Task: estimate the r2SCAN+rVV10 result for Na2C6O4Br2·4H2O (space group P-1).
Answer: B/G 2.27, longitudinal wave velocity 4.24 km s⁻¹, S-wave velocity V$_{S}$ 2.23 km s⁻¹, average sound velocity 2.50 km s⁻¹, Debye temperature 335 K and minimum lattice thermal conductivity κ$_{min}$ 0.98 W/(m K)

Task: estimate the r²SCAN result for Dion–Jacobson Ta$_{2}$LaCsO$_{7}$.
Answer: average QTAIM charge of Cs 0.90 e, average QTAIM charge of La 2.20 e, average QTAIM charge of Ta 2.97 e and average QTAIM charge of O -1.29 e

Q: What does r²SCAN give for SrAg2Ga2 (space group P4/nmm)?
A: The 400–700 nm absorption cross section per volume of a sphere in water in the small-particle limit is 31 μm²/μm³ and the 700–1350 nm absorption cross section per volume of a sphere in water in the small-particle limit is 3.6 μm²/μm³.

Q: What does r²SCAN give for Sn$_{3}$In$_{4}$AuBa$_{2}$ (space group P-4m2)?
A: The calculated density is 7.06 g/cm^3.

Task: estimate the r²SCAN result for UCa$_{4}$N$_{4}$ (space group C2/m).
Answer: mean atoms-in-molecules (AIM) basin volume for Ca 14.2 Å³, mean atoms-in-molecules (AIM) basin volume for U 16.6 Å³ and mean atoms-in-molecules (AIM) basin volume for N 17.6 Å³

Q: What does r²SCAN give for GaPd$_{12}$La$_{3}$ (space group P4/mmm)?
A: The 400–700 nm absorption cross section per volume of a sphere in water in the small-particle limit is 11 μm²/μm³ and the 700–1350 nm absorption cross section per volume of a sphere in water in the small-particle limit is 5.3 μm²/μm³.

Q: What does r²SCAN give for La2Pd6Ga (space group P-3m1)?
A: The DOS at E$_{F}$ is 0.26 per eV per atom.

Task: estimate the r²SCAN result for ZnRh$_{5}$Mg$_{6}$ (space group Immm).
Answer: mean atoms-in-molecules (AIM) basin volume for Mg 5.2 Å³, mean atoms-in-molecules (AIM) basin volume for Rh 25.7 Å³ and mean atoms-in-molecules (AIM) basin volume for Zn 19.4 Å³